Simulation summary

MgO (space group Fm-3m) (in shear on (111) along [11-2], other stresses relaxed) was studied in r2SCAN meta-GGA (remark: past the first instability in r2SCAN), where its distance between the Mg-O neighbours that the load stretches most (at 21% shear strain) equals 2.256 Å, its distance between the Mg-O neighbours that the load stretches most (at 24.5% shear strain) equals 2.290 Å, its distance between the Mg-O neighbours that the load stretches most (at 28% shear strain) equals 2.326 Å, its distance between the Mg-O neighbours that the load stretches most (at 31.5% shear strain) equals 2.363 Å, its distance between the Mg-O neighbours that the load stretches most (at 35% shear strain) equals 2.402 Å and its distance between the Mg-O neighbours that the load stretches most (at 38.5% shear strain) equals 2.443 Å.